Calculated properties

Ba2SrRuO6 in I4/m, -1.5% biaxial strain in the (001) plane, other dimensions held / PBEsol (remark: not the ground state) / density of electronic states g(E) within roughly 0.2 eV on either side of the Fermi level: 0.521 states/eV per atom / spin polarization P close to the Fermi level: 88.14 % / maximum spin magnetic moment on a single atom: 1.036 Bohr magnetons / strain energy Es: 5.302 meV per atom / mean in-plane stress (negative in compression): -3.957 GPa
Nb2 Ni3 in Immm, No. 71 / MACE-MPA-0 (machine-learned potential) / volume per atom: 14 Å³/atom
C1 W1 in Cmcm, No. 63 / r2SCAN / density of electronic states g(E) within roughly 0.2 eV on either side of the Fermi level: 0.415 states/eV per atom / Fermi-surface average of vF: 7.442 10⁵ m/s
Ge1 Se4 Sn1 in C2/m, No. 12, +1.5% biaxial strain in the (100) plane / r2SCAN+D3(BJ) / unit-cell edge length a: 13.76 Å / b: 3.772 Å / c-axis length: 6.538 Å / theoretical density: 5.615 g/cm³ / nearest-neighbor distance averaged over all atoms: 2.610 Å / shortest center-to-vertex distance in the Se coordination polyhedron: 2.576 Å
Mg1 O3 Si1 in R3c, No. 161 / HSE06 / calculated VBM–CBM gap: 7.6 eV; vs experiment: Mg1 O3 Si1 (enstatite, Pbca): band gap = 8.8 eV (300 K, normal-incidence specular reflectance)
Lu2 O6 Sc1 Y1 in P1, No. 1 / r2SCAN / compression modulus: 163 GPa
Al1 Cu2 In1 S3 Se1 in P1, No. 1 / PET-OMAD-S+D3(BJ) (machine-learned potential) / compression modulus: 83 GPa
Cu1 Ni1 Te1 in F-43m, No. 216 / vdW-DF3-opt1 / calculated VBM–CBM gap: 0.0 eV
Lu2 N1 in R-3m, No. 166 / rVV10 / compression modulus: 94 GPa
AuIrSe2 in R-3m / PBEsol / elastic constant C13: 89.52 GPa / elastic constant C33: 285.6 GPa / elastic constant C44: 13.86 GPa / ν_VRH: 0.377 / polycrystalline longitudinal elastic wave velocity vl: 3.772 km/s / transverse wave speed cT in a polycrystalline solid: 1.676 km/s
Ag1 Ca1 Co1 H6 in F-43m, No. 216 / M11-L (remark: doubtful) / orientationally averaged effective hole mass (harmonic average): 1.278 mₑ
Al1 In1 N4 Sc2 in R-3m, No. 166, +2% uniaxial strain along [0001], other dimensions held / HSE06 / calculated VBM–CBM gap: 2.6 eV